| Formula | Space group | Case | Method | Remark | Highest optical phonon frequency at Γ [cm^-1] |
|---|---|---|---|---|---|
| FeIr2Rh | I-4m2, #119 | at 4 GPa | DFT-PBEsol | without LO-TO splitting | 227 |
| Cd2HgS4Zn | P-4m2, #115 | - | Stillinger-Weber (force field) | without LO-TO splitting | 439 |
| MgInAlO4 | R3m | +1% uniaxial strain along [0001] | DFT-r2SCAN | without LO-TO splitting | 714 |
| AgKSe | P4/nmm, #129 | - | DFT-HSE06 | without LO-TO splitting | 140 |
| ordered Zr2Al0.5Ga0.5 | I422, #97 | - | PET-OMAD-S (machine-learned potential) | without LO-TO splitting | 311 |
| CaHg2Mg2 | I4/mmm, #139 | - | DFT (LDA) | without LO-TO splitting | 314 |
| Ag2BaP2Sr | P-3m1, #164 | - | DFT-PBEsol | without LO-TO splitting | 241 |
| CuIr2Zr | P4/mmm, #123 | - | HSE12s | without LO-TO splitting | 220 |